Calculations on the (116) surface of ZrGa3 in I4/mmm with r2SCAN yield a work function of 4.23 eV.

Calculations on CoN₂ (101) in Pnnm, no. 58 with r2SCAN yield a work function of 4.31 eV.